Q: What does r²SCAN on HSE06 geometries give for a Lu-on-Hf substitution in monoclinic hafnium oxide (charge 0, spin 1/2, about C1 symmetry, nucleus: O with 3 Hf at 2.04 to 2.16 Å, 2.71 Å from the atom with the most spin) (remark: a lower, rearranged state exists)?
A: The ¹⁷O quadrupolar coupling constant CQ is -1.59 MHz and the spin density integrated over the atom's Voronoi cell is 0.092 electrons.